- amorphous InGaZnO4 of low density (4.75 g/cm³), In atom (neighbours O at 2.09, 2.10, 2.12, 2.13 and 2.13 Å; nearest metal Ga at 3.19 Å), defect-free, quenched sample 3: r²SCAN (remark: not checked against measurements; a learned potential made the glass) initial-state In 1s binding energy relative to the average for indium in the defect-free film -0.37 eV